Simulation summary

compound	functional	d(C_ads–Ir_surf), shortest [Å]	d(O_ads–Ir_surf), shortest [Å]	C-H bond length of the adsorbed species [Å]	C–C bond distance in the adsorbate [Å]	C-O bond length of the adsorbed species [Å]
CH3CHO adsorbed on the Ir(111) surface	rev-vdW-DF2	2.11	2.16	1.10	1.51	1.43